Calculated properties

When PtW (101) (P4/mmm) (11.4 Å thick film) is calculated with GGA-PBEsol, the computed VBM–CBM gap is 0.0 eV.
We ran GGA-PBEsol on a two-dimensional (2D) nanosheet of PtZrSn2S8 and found that its nearest-neighbor distance averaged over all atoms is 2.455 Å, its distance between the outermost atomic planes is 3.014 Å, its lattice parameter along the a axis is 7.125 Å, its lattice parameter b is 12.58 Å, its mean separation ⟨d⟩ between platinum and its 6 closest neighbors is 2.400 Å and its mean separation ⟨d⟩ between zirconium and its 6 closest neighbors is 2.570 Å.
We ran optB88-vdW on Ni2Fe (001) (P2/m) (12.1 Å thick film) (remark: doubtful: it includes the strain energy of another functional's geometry) and found that its surface formation energy is 2.6 J/m².
When SnCoSc (110) (Fmmm) (9.1 Å thick film) is calculated with SevenNet-0 (machine-learned potential), the surface formation energy is 1.0 J/m².